Calculated properties

With r2SCAN, we obtain for P trapped at a vacancy of Al in RuAl (Pm-3m) (P next to 8 Ru and 6 Al) (remark: not checked against measurements; the lone vacancy reconstructs, with one Ru atom moved from its own site to a site of Al) a vacancy trapping energy of interstitial phosphorus neglecting zero-point energy (positive when trapping is favorable) of 6.82 eV and an E_b of interstitial P to the vacancy (with ZPE, E_b > 0 for attraction) of 6.87 eV.